When an O atom (bonded to 3 In and 1 Zn; 3.74 Å from the defect) at interstitial H (charge +1; as a hydroxyl; nearest metals Zn at 2.3 Å, In at 2.6 Å, In at 2.6 Å, Zn at 2.6 Å and In at 3.0 Å) in amorphous In-Ga-Zn oxide (In:Ga:Zn = 4:2:3) is calculated with DFT-r2SCAN (remark: not checked against measurements; a learned potential made the glass; the structure isn't a minimum in HSE06; includes a lasting rearrangement of the glass; without the cell's charged background, about 0.2 eV higher per unit of positive charge; with the core hole its sign may differ), the initial-state O 1s binding-energy shift (relative to its element's mean in the defect-free film) is 0.01 eV and the initial-state O 1s binding-energy shift (relative to the same atom without the defect) is -0.12 eV. We ran r2SCAN+rVV10 on Ba-doped polar orthorhombic ZrO2 (Pca2₁) with Ba on 3.12% of cation sites and charge-compensating vacancies on 1.56% of O sites (clamped to the polar phase's (111) plane at +2% biaxial strain, in its own lowest orientation, one quasi-random Zr31BaO63 cell) and found that its effective coordination number of Ba is 7.0, its mean bond length of Ba is 2.614 Å, its effective coordination number of Zr is 6.5, its mean bond length of Zr is 2.150 Å, its effective coordination number of O is 3.3 and its mean bond length of O is 2.151 Å.